Calculated properties

| Compound | Functional | Valence offset (film less substrate) [eV] | Conduction offset (film less substrate) [eV] |
|---|---|---|---|
| P21 HfZrO4(001) [ferroelectric hafnia (100)] on P-3m1 La2O2Se(0001) | r2SCAN+rVV10 with HSE06 band edges | -1.64 | 0.819 |